DFT results

formula	space group	system	theory	remark	result
distorted antiperovskite Ca₃NAs	-	(001) slab, 13.3 Å film	SevenNet-0 (machine-learned potential)	-	surface formation energy 0.6 J/m2
HgGeSb₂	R3m, #160	(112̄0) slab, 9.0 Å film	PBE	doubtful	DOS near EF (about ±0.2 eV) 0.224 states/eV per atom
ZrCl	R3̄m, #166	ultrathin sheet, 1 layer	PBE+D3(BJ)	doubtful	DOS near EF (about ±0.2 eV) 0.239 states/eV per atom
Na₆ZnSn₂	C2/m, #12	(010) slab, 8.1 Å film	LDA	-	electron work function 3.3 eV